GdIr3Sn2 [No. 183]
functional: DFT-r2SCAN
remark: the magnetic order is undecided
net magnetization: 0.0 μ_B/atom

Ti6NiSb6 [No. 189]
functional: DFT-r2SCAN
net magnetization: 0.0 μ_B/atom

HfZr7AgAl2Pb4N4 [No. 6]
functional: DFT-r2SCAN
net magnetization: 0.0 μ_B/atom

La3IrIn5 [No. 189]
functional: DFT-r2SCAN
net magnetization: 0.0 μ_B/atom

KAgHfTe2S [No. 62]
functional: DFT-r2SCAN
net magnetization: 0.0 μ_B/atom

YIrSe3 [No. 62]
functional: DFT-r2SCAN
net magnetization: 0.0 μ_B/atom

SrPdF6 [No. 148]
functional: DFT-r2SCAN
net magnetization: 0.0 μ_B/atom

NiTi3S6 [No. 160]
functional: DFT-PBEsol
net magnetization: 0.0 μ_B/atom

Fe10Si3Te3 [No. 11]
functional: DFT-r2SCAN
remark: the magnetic order is undecided
net magnetization: 0.0 μ_B/atom

Cu3OCl [Cmme]
functional: r²SCAN+D4
net magnetization: 0.0 μ_B/atom

Ti4Co7Si6 [Im-3m]
functional: DFT-r2SCAN
net magnetization: 0.0 μ_B/atom

Na2La2Mn2AlO10 [No. 107]
functional: DFT-r2SCAN
net magnetization: 0.0 μ_B/atom

Ti8SnO [No. 20]
functional: DFT-PBEsol
net magnetization: 0.0 μ_B/atom

Ti3Au4C2 [No. 166]
functional: DFT-r2SCAN
net magnetization: 0.0 μ_B/atom

Pm4NiO7 [No. 12]
functional: DFT-r2SCAN
remark: 4f moments left out
net magnetization: 0.0 μ_B/atom

CuZnScS3 [No. 160]
functional: DFT-r2SCAN
net magnetization: 0.0 μ_B/atom

Sc2Fe3Co [No. 63]
functional: DFT-r2SCAN
net magnetization: 1.1 μ_B/atom

Zn15Sn2Ge15As32 [No. 81]
functional: DFT-HSE06
net magnetization: 0.0 μ_B/atom

Sc2Al2C3 [No. 166]
functional: r²SCANh
net magnetization: 0.0 μ_B/atom

AlSiC2 [No. 164]
functional: DFT-r2SCAN
net magnetization: 0.0 μ_B/atom

Sr9Bi2Te6 [No. 162]
functional: r²SCAN+rVV10
net magnetization: 0.0 μ_B/atom

InPaO4 [No. 13]
functional: r²SCANh
net magnetization: 0.0 μ_B/atom

La3CuO3Se2 [P4/nmm]
functional: DFT-r2SCAN
net magnetization: 0.0 μ_B/atom

HgIn2HfS6 [No. 141]
functional: r²SCAN+rVV10
net magnetization: 0.0 μ_B/atom